Calculated properties

crystal	case	theory	remark	bond dissociation energy at 0 K [eV]
cleavage of the MoCl$_5$–F bond in gas-phase MoFCl$_5$	-	CCSD(T)//ωB97X-D3(BJ)	not checked against measurements; some of this molecule's thresholds have a large triples correction	2.80
the gas-phase dissociation P(NHMe)3 → P(NHMe)2 + NHMe	-	ωB97M-V//ωB97X-D3(BJ)	not checked against measurements	3.30
gas-phase dissociation SbCl2(NHtBu) → SbCl(NHtBu) + Cl	-	CCSD(T)//ωB97X-D3(BJ)	not checked against measurements	3.49
isolated W(CO)$_4$(py) complex splitting into W(CO)$_4$ and pyridine	py: pyridine	PBE0-D3(BJ)//ωB97X-D3(BJ)	not checked against measurements	1.78
the gas-phase dissociation Ti(C5Me5)H3 → Ti(C5Me5)H2 + H	-	PBE0-D3(BJ)//ωB97X-D3(BJ)	not checked against measurements	2.32
gas-phase dissociation NbCl4(NHtBu) → NbCl3(NHtBu) + Cl	-	ωB97M-V//ωB97X-D3(BJ)	not checked against measurements	2.83
gas-phase dissociation Ti(NCO)(NMe2)3 → Ti(NMe2)3 + NCO	-	r2SCAN-D4//ωB97X-D3(BJ)	not checked against measurements	5.02
gas-phase dissociation WHEt5 → WHEt4 + C2H5	-	B2GP-PLYP-D3(BJ)//ωB97X-D3(BJ)	not checked against measurements	1.64
gas-phase dissociation W(CO)4(NCMe) → W(CO)3(NCMe) + CO	NCMe: acetonitrile	B2GP-PLYP-D3(BJ)//ωB97X-D3(BJ)	not checked against measurements	1.87
the gas-phase dissociation MoO2(NH2)(iPr-amd) → MoO2(iPr-amd) + NH2	iPr-amd: N,N'-diisopropylacetamidinato	PBE0-D3(BJ)//ωB97X-D3(BJ)	not checked against measurements	2.70
gas-phase dissociation Zr(OMe)4(NCMe) → Zr(OMe)3(NCMe) + OCH3	NCMe: acetonitrile	PBE0-D3(BJ)//ωB97X-D3(BJ)	not checked against measurements	3.84
gas-phase dissociation SeCl(NHtBu) → SeCl + NHtBu	-	B2GP-PLYP-D3(BJ)//ωB97X-D3(BJ)	not checked against measurements	2.56
the gas-phase dissociation Ru(allyl)I(CO) → Ru(allyl)I + CO	-	CCSD(T)//ωB97X-D3(BJ)	not checked against measurements; some of this molecule's thresholds have a large triples correction	2.13
gas-phase dissociation Hf(NiPr2)(OMe)3 → Hf(NiPr2)(OMe)2 + OCH3	-	ωB97M-V//ωB97X-D3(BJ)	not checked against measurements	5.15
gas-phase dissociation W(CO)4(PMe3) → W(CO)4 + PMe3	-	B2GP-PLYP-D3(BJ)//ωB97X-D3(BJ)	not checked against measurements	2.45
cleavage of the WCl$_3$(OH)–Cl bond in gas-phase WCl$_4$(OH)	-	CCSD(T)//ωB97X-D3(BJ)	not checked against measurements	3.16